First-principles data

Q: What does r2SCAN+rVV10 give for the reaction Hf(NMe2)4 → C8H23HfN4* + H* (by C-H scission; Hf(NMe2)4 = tetrakis(dimethylamido)hafnium) at a full inhibitor layer of butylamine (bound by BuNH2 → C4H10N* + ½ H2; 2.5 per nm²), less one molecule per cell, on bare Ru(0001) surface (1.57 nm² supercell)?
A: The Bader charge of the reacting Ru atom at the transition state is 0.05 e, the Bader charge of the reacting C atom at the transition state is 0.23 e and the Bader charge of the reacting H atom at the transition state is -0.04 e.